Calculated properties

According to HSE06 on r2SCAN geometries, an O atom (bonded to 1 Ga and 2 Zn; 3.01 Å from the defect) at interstitial H (charge +1; as a hydroxyl; nearest metals Zn at 2.3 Å, Ga at 2.4 Å, In at 2.5 Å, In at 2.8 Å and Zn at 3.0 Å) in amorphous InGaZnO₄ quenched at 3 K/ps (remark: such values missed their lab check; a learned potential made the glass; includes a lasting rearrangement of the glass) has a ¹⁷O quadrupole coupling C_Q (eQV_zz/h) of 5.11 MHz.